Calculated properties

Formula & Symmetry & System & Theory & Result \\
\hline
zinc-blende InSb & F-43m & -0.8% uniaxial strain along [111] & DFT (LDA) & strain energy 0.413 meV/atom; applied uniaxial stress (σ > 0 for tension) -0.529 GPa \\
hexagonal GaN & - & +5.4% shear strain between [0001] and [11-20] & DFT (PBE) & strain energy 9.548 meV/atom; σ_shear 4.811 GPa \\